DFT results

Within HSE06, orthorhombic ordered Mo$_{1.5}$W$_{0.5}$N in #25 is found to have a cell volume per atom of 11.8 Å³ per atom.